CdHg4SeS4 (space group P1); BEEF-vdW; energy of mixing from CdHg4Se5 and CdHg4S5 in the I-4 structure 2.901 meV/atom
CdHg4Se3S2 (space group P1); DFT-LDA (remark: doubtful: it includes the strain energy of another functional's geometry); energy of mixing from CdHg4Se5 and CdHg4S5 in the I-4 structure 3.228 meV/atom